We ran r²SCAN+D3(BJ) on 1T-titanium(IV) telluride (space group P-3m1) (remark: without LO-TO splitting) and found that its ω_max(Γ) is 274 cm-1.
We ran DFT (r2SCAN) on gallium orthoniobate (space group I4_1md) (remark: without LO-TO splitting) and found that its ω_max(Γ) is 843 cm-1.
When Sc2Y (space group I4/mmm) is calculated with PET-OMAD-S (machine-learned potential) (remark: without LO-TO splitting), the ω_max(Γ) is 182 cm-1.
When LaSc4 (space group I4/mmm) (uniaxial strain ∥ [001]: +1.2%) is calculated with DFT-PBEsol (remark: without LO-TO splitting), the ω_max(Γ) is 205 cm-1.
When LaCuSi (space group P6_3/mmc) (-4.5% uniaxial deformation along [11-20], cell otherwise fixed) is calculated with DFT-PBEsol (remark: without LO-TO splitting), the ω_max(Γ) is 333 cm-1.
We ran DFT (LDA) on SrHOI (space group P6_3mc) (remark: without LO-TO splitting) and found that its ω_max(Γ) is 3537 cm-1.
We ran MACE-MPA-0 (machine-learned potential) on HfV4 (space group C2/m) (in the unit cell of HfNb4) (remark: without LO-TO splitting) and found that its ω_max(Γ) is 190 cm-1.
When SnGe7C2 (space group I-4m2) (+1% biaxial strain in the (100) plane) is calculated with DFT-PBEsol (remark: without LO-TO splitting), the ω_max(Γ) is 489 cm-1.
We ran DFT (r2SCAN) on Sr3BaS4 (space group Pm-3m) (remark: without LO-TO splitting) and found that its ω_max(Γ) is 228 cm-1.
When Ga5Al3Sb4As4 (space group Amm2) (uniaxial strain ∥ [100]: -3%) is calculated with DFT-PBEsol (remark: without LO-TO splitting), the ω_max(Γ) is 350 cm-1.
We ran DFT (r2SCAN) on Hf3Sb (space group Pm-3n) (remark: without LO-TO splitting) and found that its ω_max(Γ) is 202 cm-1.
We ran HSE06+D3 on Al2Te5 (space group Cmc2_1) (+1% isotropic strain within the (001) plane) (remark: without LO-TO splitting) and found that its ω_max(Γ) is 391 cm-1.
We ran r²SCAN+D3(BJ) on NbTaS3Te (space group P3m1) (on the lattice of NbVS3Te) (remark: without LO-TO splitting) and found that its ω_max(Γ) is 392 cm-1.
We ran SevenNet-0 (machine-learned potential) on Ca2HgO3 (space group R-3m) (remark: without LO-TO splitting) and found that its ω_max(Γ) is 639 cm-1.
When Sn3S4Te2 (space group P3m1) is calculated with rVV10 (remark: without LO-TO splitting), the ω_max(Γ) is 295 cm-1.
When Ag3SbO4 (space group P-43n) (+2% uniaxial deformation along [110], cell otherwise fixed) is calculated with DFT-PBEsol (remark: without LO-TO splitting), the ω_max(Γ) is 630 cm-1.